First-principles data

Q: What does r²SCAN give for Mg substituting for Al at the Σ11 (113)[1-10] symmetric tilt grain boundary in L12 Al3Sc (substituting on the most compressed Al site, one solute atom per 1.11 nm²) (remark: not checked against measurements)?
A: The solute binding energy relative to a substitutional site in bulk Al$_3$Sc, negative if bound is 0.14 eV.